Formula & Case & Functional & Remark & Result \\
\hline
α-cristobalite SiO2 (101) slab, OCH3 coverage 4.9 nm⁻² & etch step (*O)3Si(OCH3) + HF(g) + NH3(g) → (*O)3SiF + CH3OH(g) + NH3(g) (HF replacing OCH3, with NH3 as the proton's relay), simulation cell of 1.63 nm² & r2SCAN+rVV10 & this method missed its lab check on barriers; the saddle covers only part of the step & activation energy Ea with respect to the adsorbed reactant state 0.41 eV; barrier height relative to the separated reactants -0.73 eV; ΔE‡_rev (adsorbed products → TS) 0.37 eV; overall barrier height (greatest energy of any state above any preceding one, desorption steps included) 0.87 eV \\
otherwise H-passivated Ge(001)-2×1 surface & reaction SnH3* + H* → SnH2* + H2(g) (elimination from an adsorbed fragment; the group's H leaves with the other site's H) at neighbouring atoms of two dimers in one row (Ge-SnH3 and Ge-H), A = 2.56 nm² per surface cell & RPBE//r2SCAN+rVV10 & not checked against measurements & activation energy 1.59 eV; ΔE‡_rev (adsorbed products) 1.29 eV \\